DFT results

1. MoSi2 (I4/mmm), free-standing 0.59 nm thick (101) film, 6 atomic layers, both faces Si-terminated and cut 0.99 Å above the next Mo layer, with 7.4 Cl atoms/nm² adsorbed in an ordered layer on the top face: RPBE on rescaled r2SCAN geometries (remark: this method missed its lab check on elements' work functions) work function (mean of the top and bottom faces) 4.62 eV
2. pseudomorphic Pt on Ti(0001), 1 monolayer: r2SCAN+rVV10 (remark: the slab's magnetism may be an artefact) work function 4.31 eV, shortest distance from the first layer to substrate Ti 2.61 Å, magnitude of the top layer's Hirshfeld spin moment per atom 0.00 μB, top layer's d-band centre relative to the Fermi level -2.89 eV
3. scandium trialuminide (Pm3̄m, #221), freestanding 0.72-nm-thick (110)-oriented thin film, 5 atomic layers, both faces Al-terminated, with 4.2 H atoms/nm² adsorbed in an ordered layer on the top face: DFT (r2SCAN) (remark: this method missed its lab check on elements' work functions) work function (mean of the top and bottom faces) 4.11 eV
4. ruthenium monosilicide (Pm3̄m, #221), freestanding 0.44-nm-thick (100)-oriented thin film, 3 atomic layers, both faces Si-terminated: PBEsol on rescaled r2SCAN geometries (remark: this method missed its lab check on elements' work functions) work function 5.10 eV
5. I-covered Al(110) at a coverage of 4.4 I atoms/nm², starting from the clean surface, 0.90 nm² cell: r2SCAN+rVV10 (remark: this method missed its lab check on level shifts) work function 4.46 eV, change in work function from the unmodified surface 0.28 eV
6. single-atom Ca on a free-standing graphene monolayer with a C divacancy, where it lands, in a periodic sheet of 70 atoms: r2SCAN+rVV10 work function (on the atom's side) 2.98 eV
7. titanium trialuminide (I4/mmm, #139), freestanding 0.23-nm-thick (112)-oriented thin film, D022 structure, 1 atomic layer: PBEsol on rescaled r2SCAN geometries (remark: this method missed its lab check on elements' work functions) work function 4.23 eV
8. SiCl* adlayer on C49-TiSi₂(021) (Si termination, a < c < b), 1.36 nm² cell: rev-vdW-DF2 work function (0.7 per nm²) 5.01 eV, mean Bader charge per adsorbate (0.7 per nm²) -0.27 e, work function (3.7 per nm²) 5.20 eV, mean Bader charge per adsorbate (3.7 per nm²) -0.25 e, work function (7.4 per nm²) 5.45 eV, mean Bader charge per adsorbate (7.4 per nm²) -0.14 e
9. adlayer of N(CH₃)₂ on Si-terminated PtSi(011) (axes b < a < c), 1.58 nm² cell: rev-vdW-DF2 work function (3.2 per nm²) 3.81 eV, mean Bader charge per adsorbate (3.2 per nm²) -0.72 e, work function (3.8 per nm²) 3.67 eV, mean Bader charge per adsorbate (3.8 per nm²) -0.73 e, work function (4.4 per nm²) 3.59 eV, mean Bader charge per adsorbate (4.4 per nm²) -0.73 e
10. SiH-covered Si-terminated Mo₅Si₃(110), 1.01 nm² cell: rev-vdW-DF2 (remark: at best metastable in rev-vdW-DF2; lies above a mixture of thinner and denser layers in rev-vdW-DF2) work function (14.9 per nm²) 4.35 eV, mean Bader charge per adsorbate (14.9 per nm²) -0.03 e
11. initially bare Ni(111), after adsorbing 9.6 S per nm², 0.62 nm² cell: RPBE//r2SCAN+rVV10 (remark: a rebuilt layer, which a real surface needn't reach; its electronic state is in doubt; r2SCAN+rVV10 missed its lab check on level shifts) work function 4.74 eV, change in work function from the unmodified surface -0.18 eV
12. Cl-covered Mo(100) at a coverage of 1.3 Cl atoms/nm², starting from the clean surface, 0.79 nm² cell: rev-vdW-DF2//r2SCAN+rVV10 (remark: a rebuilt layer, which a real surface needn't reach; r2SCAN+rVV10 missed its lab check on level shifts; r2SCAN+rVV10's magnetism here may be an artefact) work function 4.56 eV, change in work function from the unmodified surface 0.20 eV
13. adlayer of SiCl on Si-terminated IrSi(011) (axes b < a < c), 1.57 nm² cell: rev-vdW-DF2 (remark: at best metastable in rev-vdW-DF2) work function (8.9 per nm²) 5.59 eV, mean Bader charge per adsorbate (8.9 per nm²) 0.24 e
14. one V adatom on Stone-Wales-defective free-standing graphene, where it lands, in a periodic sheet of 72 atoms: r2SCAN+rVV10 work function (on the atom's side) 3.73 eV
15. bare Ru(0001), inhibitor layer of isopropanol (bound by iPrOH → C3H7O* + ½ H2), 1.57 nm² cell, 0.6 molecules per nm²: r2SCAN+rVV10 work function 4.63 eV
16. tantalum phosphide (I4₁md, #109), freestanding 0.5-nm-thick (100)-oriented thin film, 3 atomic layers: DFT (r2SCAN) (remark: this method missed its lab check on elements' work functions; magnetic here, unlike the bulk, perhaps spuriously) work function 4.82 eV
17. one Nb atom on substrate-free monolayer 1H-TaS₂ with an isolated O_S point defect in the top S sublayer, where it lands from above, in a periodic sheet of 48 atoms: rev-vdW-DF2 work function (on the atom's side) 5.36 eV
18. adlayer of vtms on Al-terminated θ-CuAl2(001), 1.46 nm² cell, vtms: vinyltrimethylsilane, SiC5H12: rev-vdW-DF2 (remark: the surface itself rearranges; a forced packing, past saturation) work function (3.4 per nm²) 4.11 eV, mean Bader charge per adsorbate (3.4 per nm²) -1.33 e, work function (4.1 per nm²) 4.01 eV, mean Bader charge per adsorbate (4.1 per nm²) -1.35 e, work function (5.5 per nm²) 3.80 eV
19. gold (Fm3̄m, #225), freestanding 1.91-nm-thick (111)-oriented thin film, 8 atomic layers: DFT (r2SCAN) (remark: this method missed its lab check on elements' work functions) work function 5.17 eV
20. CN* adlayer on Si-terminated ZrSi₂(021) (cell axes c < a < b), 0.92 nm² cell: rev-vdW-DF2 work function (1.1 per nm²) 5.17 eV, mean Bader charge per adsorbate (1.1 per nm²) -1.08 e, work function (3.3 per nm²) 5.40 eV, mean Bader charge per adsorbate (3.3 per nm²) -1.05 e
21. H-covered Ir(111) at a coverage of 7.9 H atoms/nm², starting from the clean surface, 0.76 nm² cell: rev-vdW-DF2//r2SCAN+rVV10 (remark: r2SCAN+rVV10 missed its lab check on level shifts) work function 5.58 eV, change in work function from the unmodified surface -0.18 eV
22. niobium arsenide (I4₁md, #109), freestanding 0.59-nm-thick (001)-oriented thin film, 4 atomic layers, unlike faces with the top one Nb-terminated: DFT (r2SCAN) (remark: this method missed its lab check on elements' work functions; magnetic here, unlike the bulk, perhaps spuriously) work function (mean of the top and bottom faces) 4.52 eV
23. CoSi2 (Fm-3m), free-standing 1.13 nm thick (110) film, 6 atomic layers, with 5 O atoms/nm² adsorbed in an ordered layer on the top face: DFT (r2SCAN) (remark: this method missed its lab check on elements' work functions) work function (mean of the top and bottom faces) 5.20 eV
24. an adlayer of CH3O on Cu(111), 0.9 nm² cell: rev-vdW-DF2 (remark: the surface itself rearranges; at best metastable in rev-vdW-DF2; a forced packing, past saturation) work function (11.1 per nm²) 4.50 eV, mean Bader charge per adsorbate (11.1 per nm²) -0.55 e
25. tungsten disilicide (I4/mmm, #139), free-standing [110] NW (diameter 1.26 nm), 42 atoms per repeat, as W14Si28: DFT (r2SCAN) (remark: this method missed its lab check on elements' work functions; magnetic here, unlike the bulk, perhaps spuriously) work function 4.43 eV
26. fully strained (unrelaxed in-plane) epitaxial W layer on Pd(100), 1 monolayer: r2SCAN+rVV10 (remark: the slab's magnetism may be an artefact) work function 5.39 eV, shortest distance from the first layer to substrate Pd 2.70 Å, Bader charge per atom of the first layer 0.37 e, magnitude of the top layer's Hirshfeld spin moment per atom 0.00 μB, top layer's d-band centre relative to the Fermi level -0.08 eV
27. cobalt (P6₃/mmc, #194), freestanding 0.49-nm-thick (112̄0)-oriented thin film, 4 atomic layers: r2SCAN on rescaled PBEsol geometries (remark: this method missed its lab check on elements' work functions) work function 4.61 eV
28. niobium phosphide (I4₁md, #109), free-standing [110] NW (diameter 0.93 nm), 20 atoms per repeat, as Nb10P10: PBEsol on rescaled r2SCAN geometries (remark: this method missed its lab check on elements' work functions; partly reconstructed from the ideal cut) work function 4.15 eV
29. adlayer of dmap on Si-terminated NiSi2(111), 1.54 nm² cell, dmap: 1-dimethylamino-2-propoxide: rev-vdW-DF2 work function (4.6 per nm²) 3.45 eV, mean Bader charge per adsorbate (4.6 per nm²) -0.82 e
30. CN adlayer on the Ni/Si-terminated NiSi(111) surface, 1.16 nm² cell: rev-vdW-DF2 work function (0.9 per nm²) 4.94 eV, mean Bader charge per adsorbate (0.9 per nm²) -2.00 e, work function (3.5 per nm²) 6.18 eV, mean Bader charge per adsorbate (3.5 per nm²) -1.42 e, work function (5.2 per nm²) 6.66 eV, mean Bader charge per adsorbate (5.2 per nm²) -1.44 e
31. Cd adatom on porous free-standing graphene lacking one six-atom ring, with 6 in-plane O atoms taking the place of the rim atoms, where it lands, in a periodic sheet of 66 atoms: r2SCAN+rVV10 work function (on the atom's side) 4.24 eV
32. atomic C overlayer on the Al-Ru co-terminated (110) face of RuAl, 1.01 nm² cell: rev-vdW-DF2 (remark: lies above a mixture of thinner and denser layers in rev-vdW-DF2) work function (9.9 per nm²) 5.51 eV, mean Bader charge per adsorbate (9.9 per nm²) -1.04 e